DFT results

LDA run on CrBiMoSb3 (Pm) finished: near-Fermi-level density of states (DOS, window half-width ≈ 0.2 eV) = 0.948 states/eV per atom, spin polarisation near the Fermi level = -17.14 %, maximum atom-resolved spin moment = 2.291 μ_B
WC run on L10 TiGa (P4/mmm) finished: near-Fermi-level density of states (DOS, window half-width ≈ 0.2 eV) = 0.733 states/eV per atom, ⟨v_F⟩ = 4.146 10⁵ m/s